Calculated properties

monoclinic (P21/c) HfO2 with Sc on 6.25% of the cation sites and compensating vacancies on 1.56% of the O sites, clamped to the polar phase's (111) plane at +1% biaxial strain, in its own lowest orientation, one quasi-random Hf30Sc2O63 cell by HSE06 on r2SCAN+rVV10 geometries (remark: not checked against measurements) → highest occupied level relative to that of the polar Pca2_1 film, aligned at the anions -0.21 eV, E<sub>CBM</sub> − E<sub>CBM</sub>(polar Pca21 film), aligned at the anions -0.13 eV
O-deficient, Ba-doped monoclinic HfO<sub>2</sub> (P21/c), 6.25% of cation sites holding Ba and 3.12% of O sites empty for charge neutrality, +2% biaxial strain relative to the polar phase's (111) plane, lowest-energy orientation for this phase, one Hf<sub>30</sub>Ba<sub>2</sub>O<sub>62</sub> SQS cell by HSE06 on r2SCAN+rVV10 geometries (remark: not checked against measurements; the monoclinic phase is strongly distorted) → highest occupied level relative to that of the polar Pca2_1 film, aligned at the anions -0.19 eV, E<sub>CBM</sub> − E<sub>CBM</sub>(polar Pca21 film), aligned at the anions -0.16 eV
monoclinic (P21/c) ZrO2 with La on 6.25% of the cation sites and compensating vacancies on 1.56% of the O sites, clamped to the polar phase's (001) plane at +1% biaxial strain, in its own lowest orientation, one quasi-random Zr30La2O63 cell by HSE06 on r2SCAN+rVV10 geometries (remark: not checked against measurements) → highest occupied level relative to that of the polar Pca2_1 film, aligned at the anions -0.06 eV, E<sub>CBM</sub> − E<sub>CBM</sub>(polar Pca21 film), aligned at the anions 0.10 eV
barium-doped Hf<sub>0.5</sub>Zr<sub>0.5</sub>O<sub>2</sub> in the polar Pca2_1 phase, Ba on 6.25% of cation sites with compensating V_O on 3.12% of O sites, 0% biaxial strain relative to the polar phase's (111) plane, lowest-energy orientation for this phase, one Hf<sub>15</sub>Zr<sub>15</sub>Ba<sub>2</sub>O<sub>62</sub> SQS cell by HSE06 on r2SCAN+rVV10 geometries (remark: not checked against measurements) → highest occupied level relative to that of the polar Pca2_1 film, aligned at the anions 0.00 eV, E<sub>CBM</sub> − E<sub>CBM</sub>(polar Pca21 film), aligned at the anions 0.00 eV
Nd-substituted Pbca HfO<sub>2</sub> (antipolar orthorhombic), Nd/(all cations) = 6.25%, compensating O vacancy site fraction = 1.56%, 0% biaxial strain relative to the polar phase's (111) plane, lowest-energy orientation for this phase, one Hf<sub>30</sub>Nd<sub>2</sub>O<sub>63</sub> SQS cell by HSE06 on r2SCAN+rVV10 geometries (remark: not checked against measurements; 4f levels left out) → highest occupied level relative to that of the polar Pca2_1 film, aligned at the anions -0.08 eV, E<sub>CBM</sub> − E<sub>CBM</sub>(polar Pca21 film), aligned at the anions 0.09 eV
monoclinic ZrO<sub>2</sub> (P21/c) alloyed with Ce at 12.5% of the metal sites, +2% biaxial strain relative to the polar phase's (111) plane, lowest-energy orientation for this phase, one Zr<sub>28</sub>Ce<sub>4</sub>O<sub>64</sub> SQS cell by HSE06 on r2SCAN+rVV10 geometries (remark: not checked against measurements) → highest occupied level relative to that of the polar Pca2_1 film, aligned at the anions -0.16 eV, E<sub>CBM</sub> − E<sub>CBM</sub>(polar Pca21 film), aligned at the anions 0.19 eV
antipolar orthorhombic (Pbca) Hf0.5Zr0.5O2 with Y on 6.25% of the cation sites and Ta on 6.25% of the cation sites, clamped to the polar phase's (001) plane at -2% biaxial strain, in its own lowest orientation, one quasi-random Hf14Zr14Y2Ta2O64 cell by HSE06 on r2SCAN+rVV10 geometries (remark: not checked against measurements) → highest occupied level relative to that of the polar Pca2_1 film, aligned at the anions -0.15 eV, E<sub>CBM</sub> − E<sub>CBM</sub>(polar Pca21 film), aligned at the anions -0.19 eV
orthorhombic antipolar Hf<sub>0.5</sub>Zr<sub>0.5</sub>O<sub>2</sub> (space group No. 61, Pbca) containing uncompensated oxygen vacancies on 3.12% of the O sublattice, +2% biaxial strain relative to the polar phase's (111) plane, lowest-energy orientation for this phase, one Hf<sub>16</sub>Zr<sub>16</sub>O<sub>62</sub> SQS cell by HSE06 on r2SCAN+rVV10 geometries (remark: not checked against measurements) → highest occupied level relative to that of the polar Pca2_1 film, aligned at the anions -0.08 eV, E<sub>CBM</sub> − E<sub>CBM</sub>(polar Pca21 film), aligned at the anions 0.03 eV
Sr-substituted Pbca Hf<sub>0.5</sub>Zr<sub>0.5</sub>O<sub>2</sub> (antipolar orthorhombic), Sr/(all cations) = 3.12%, compensating O vacancy site fraction = 1.56%, -3% biaxial strain relative to the polar phase's (111) plane, lowest-energy orientation for this phase, one Zr<sub>16</sub>Hf<sub>15</sub>SrO<sub>63</sub> SQS cell by HSE06 on r2SCAN+rVV10 geometries (remark: not checked against measurements) → highest occupied level relative to that of the polar Pca2_1 film, aligned at the anions -0.11 eV, E<sub>CBM</sub> − E<sub>CBM</sub>(polar Pca21 film), aligned at the anions 0.30 eV
monoclinic HfO<sub>2</sub> (P21/c) alloyed with Ti at 6.25% of the metal sites, -2% biaxial strain relative to the polar phase's (111) plane, lowest-energy orientation for this phase, one Hf<sub>30</sub>Ti<sub>2</sub>O<sub>64</sub> SQS cell by HSE06 on r2SCAN+rVV10 geometries (remark: not checked against measurements; the monoclinic phase is strongly distorted) → highest occupied level relative to that of the polar Pca2_1 film, aligned at the anions -0.13 eV, E<sub>CBM</sub> − E<sub>CBM</sub>(polar Pca21 film), aligned at the anions 0.10 eV
oxygen-deficient tetragonal ZrO<sub>2</sub> (P42/nmc), 3.12% of O sites vacant with no charge compensation, epitaxially constrained to the polar phase's -2% biaxially strained (111) plane, in its own most stable orientation, Zr<sub>32</sub>O<sub>62</sub> cell by HSE06 on r2SCAN+rVV10 geometries (remark: not checked against measurements) → highest occupied level relative to that of the polar Pca2_1 film, aligned at the anions 0.55 eV, E<sub>CBM</sub> − E<sub>CBM</sub>(polar Pca21 film), aligned at the anions 0.14 eV
P42/nmc tetragonal HfO<sub>2</sub>, Ca on 6.25% of cation sites, compensating O vacancies on 3.12% of O sites, 0% biaxial strain relative to the polar phase's (111) plane, lowest-energy orientation for this phase, one Hf<sub>30</sub>Ca<sub>2</sub>O<sub>62</sub> SQS cell by HSE06 on r2SCAN+rVV10 geometries (remark: not checked against measurements; the tetragonal cell is distorted, and is tetragonal only on average) → highest occupied level relative to that of the polar Pca2_1 film, aligned at the anions -0.02 eV, E<sub>CBM</sub> − E<sub>CBM</sub>(polar Pca21 film), aligned at the anions 0.63 eV